Calculated properties

r2SCAN-L gives a neutral Ti vacancy defect (site 1 of 2) in hexagonal titanium gallium silicide Ti6GaSi [No. 187] (24-atom cell) an electronic DOS in a window of about ±0.4 eV centered on the Fermi energy of 1.077 states/eV per atom. optPBE-vdW predicts that a neutral Sb-on-As antisite in monoclinic In7As2Sb5 [No. 12] (42-atom cell) has an electronic DOS in a window of about ±0.4 eV centered on the Fermi energy of 0.568 states/eV per atom. r2SCAN gives a (101)-oriented film of intermetallic MoCr8 (about 8 Å thick ({310} on the underlying cubic axes), with Fe for the outermost Cr) (remark: doubtful) an electronic DOS in a window of about ±0.2 eV centered on the Fermi energy of 0.939 states/eV per atom, a spin polarization near the Fermi level of -5.59 % and a largest single-site spin moment (m_max) of 2.841 μ_B. optPBE-vdW predicts that the (001) facet of orthorhombic intermetallic Ti5Ir6Zn [No. 71] (6.2 Å film) has a work function of 4.84 eV. HSE06+D3(BJ) predicts that CdI2-type NiO2 has a calculated maximum bandgap in the neighbourhood of the Fermi energy of 2.425 eV and a calculated gap between the highest occupied and lowest unoccupied levels of 2.425 eV. mBEEF predicts that the (11-20) surface of ZnCN2 [R-3m] (9.7 Å film) has an ionization potential (IP) of 5.91 eV. PBEsol gives hexagonal intermetallic RuCo3 [No. 187] an a-axis length of 2.552 angstrom, a lattice constant c of 7.953 angstrom, a mass per unit volume of 10.29 g cm⁻³, an average distance from each atom to its closest neighbor of 2.450 angstrom and a min. internuclear distance of 2.426 angstrom. PBEsol gives the (100) surface of BaAgBi [P4/nmm] (7.5 Å film) a conduction band minimum below the vacuum level of 3.18 eV. vdW-DF-cx gives P replacing S in tetragonal Ga2S2Te [No. 109] (1 in 12) (remark: doubtful) a net spin magnetization integrated over the cell of 0.245 μ_B and a largest single-site spin moment (m_max) of 0.078 μ_B. BEEF-vdW predicts that monoclinic intermetallic Fe5MnCoNi5 [No. 8] has a net magnetization of 1.71 μ_B/atom. PBE0 gives Ga3Al2P3Sb2 [Cm] a calculated maximum bandgap in the neighbourhood of the Fermi energy of 1.647 eV and a calculated gap between the highest occupied and lowest unoccupied levels of 1.647 eV. HISS gives SrIr4Ga2Ge4 [I-42m] a calculated minimum vertical band gap of 0.822 eV. HSE06 gives tetragonal scheelite BiVO4 a formation energy per atom of -1.95 eV/atom. HSE06 predicts that Fe replacing vanadium (next to 2 Al, 6 Cr and 6 V) in orthorhombic intermetallic V6Cr5Al [No. 71] (16.7% Fe) has an electronic DOS in a window of about ±0.4 eV centered on the Fermi energy of 0.494 states/eV per atom. HISS predicts that the (110) facet of tetragonal intermetallic Sr2PdAg [No. 123] (5.3 Å film) (remark: doubtful: it includes the strain energy of another functional's geometry) has a surface formation energy of 0.45 J/m^2. vdW-DF2 gives orthorhombic Sc4TaP4N [No. 71] a formation energy per atom of -1.25 eV/atom.